Computed values

## GaAl7N8 (Cm), Mn_Al defect, ordered-alloy cell, site 4b, N coordination number 4, mean interatomic distance to these N atoms 1.89 Å
hybrid DFT (HSE06) results
remark: this method missed its lab check on levels
emission linewidth at 300 K for electron capture by the 0 charge state: 0.66 eV

## rutile GeO2 (P42/mnm), Ni on Ge's site
DD-RSH-CAM results
remark: this method missed its lab check on levels
full width at half maximum of the emission band at 300 K for hole capture at charge -2: 0.69 eV

## MgAl2O4 spinel (Fd-3m), interstitial Ni
DD-RSH-CAM results
remark: a lower state may be missing; this method missed its lab check on levels
full width at half maximum of the emission band at 300 K for hole capture at charge +1: 0.92 eV

## InAlP2 (P-4m2), Ta_In defect
hybrid DFT (HSE06) results
full width at half maximum of the emission band at 300 K for hole capture at charge 0: 0.22 eV